Simulation summary

With RPBE//r2SCAN+rVV10, we obtain for the etch step (*O)3SiF + HF(g) → (*O)2SiF2 + *OH (HF breaking the Si-O back bond) on amorphous SiO2 (4.1 OH/nm²) (initial bond lengths at one Si site: Si–F 1.58 Å, Si–O 1.60, 1.61, 1.63 Å, cell area 1.45 nm²) (remark: r2SCAN+rVV10 missed its lab check on barriers; one patch of a glass that a learned potential made; one site of one small amorphous model; the reference surface relaxed to a lower form; the surface is metastable, as it has a lower form) an E_a from the adsorbed state of 1.33 eV.

Calculations on a surface Si atom (bonded to 2 Si, and to 2 Cl of the adsorbate; 1.2 Å above the adsorbate-free surface's top heavy atom) beside reacted Cl2 (split into 2 × Cl (on Si)) on Si(110):H with a single H on every topmost Si atom (adsorbed at an areal density of 0.80/nm²) with HSE06 ΔSCF on r2SCAN+rVV10 geometries (remark: other products may be lower) yield a Si 2p3/2 BE (vs. E_vac of the adsorbate-free surface, one-point calibration to experiment) of 106.10 eV and a Si 2p3/2 BE shift from the substrate signal of 2.14 eV.

Calculations on the reaction SiH2OCH(CH3)2* → CH3CH(CH3)O* + SiH2* on Si/Ti-terminated C54-TiSi2(131) (axes a < b < c) with optB88-vdW//rev-vdW-DF2 (remark: the same calculation in rev-vdW-DF2 missed its lab check) yield an activation energy from the adsorbed reactant of 0.22 eV.

With r2SCAN, we obtain for interstitial O (O_{i}) in Ta4N5 (tantalum nitride) (I4/m, tetragonal) (O at its preferred site, with 3 Ta and 4 N in its coordination shell) a closest O-Ta contact of 2.02 Å, a closest O-N contact of 2.15 Å and a distance between the O atom and the closest N site of the perfect lattice of 1.70 Å.

Calculations on a single Ir atom adsorbed on Al(110) with transition-state theory on r2SCAN+rVV10 (remark: this method missed its lab check on barriers; the adatom is metastable, as it's lower once it enters or rearranges the surface; the prefactor is assumed, and may be tenfold off) yield a rate constant k_ex(25 °C) per path for exchange with a surface atom of 22000 s⁻¹, a rate constant k_ex(100 °C) per path for exchange with a surface atom of 1.4e+06 s⁻¹, a rate constant k_ex(250 °C) per path for exchange with a surface atom of 1.7e+08 s⁻¹ and a rate constant k_ex(400 °C) per path for exchange with a surface atom of 2.5e+09 s⁻¹.

Calculations on CoH(PF3)4 adsorbed on Co/Si-terminated CoSi(100) precovered with 2.6 N(CH3)2 per nm² (1.56 nm² cell) with RPBE//rev-vdW-DF2 (remark: the same calculation in rev-vdW-DF2 missed its lab check on clean surfaces; it may split as it lands) yield an adsorption energy ΔE_ads (exothermic negative) of 0.30 eV and a coverage-induced change in adsorption energy from the clean surface (positive if weaker) of -0.28 eV.

Calculations on an intermediate of the gas-phase oxidative addition Ru(acac)2(CO) + N2H4 → Ru(acac)2(NH2)2(CO) (singlet, with both the old and the new bonds; acac: acetylacetonate) with ωB97X-D3(BJ) yield a length of the nitrogen–nitrogen bond that breaks during the reaction of 1.43 Å, a Mayer bond index of the scissile N–N bond of 1.04, a r(Ru–N) for the shorter of the bonds formed in the reaction of 2.09 Å, a Mayer bond order (MBO) of the shorter Ru–N bond made in the reaction of 0.50, a Ru–N bond length (longer bond formed by the reaction) of 2.10 Å and a Mayer bond order (MBO) of the longer Ru–N bond made in the reaction of 0.52.

Calculations on a single W adatom on bare rutile TiO2(110) (no reaction with the surface) with HSE06+D3(BJ)//r2SCAN+rVV10 (remark: the same calculation in r2SCAN+rVV10 missed its lab check; rests on an intact structure that is metastable against reacting with the surface; the program warned about an electronic state; depends on the slab's thickness) yield an adsorption energy relative to the isolated gas-phase atom (positive = exothermic) of 3.29 eV.